Calculated properties

MgScCuZn (space group F-43m); PET-MAD-S 1.6 (machine-learned potential); formation energy: -0.27 eV per atom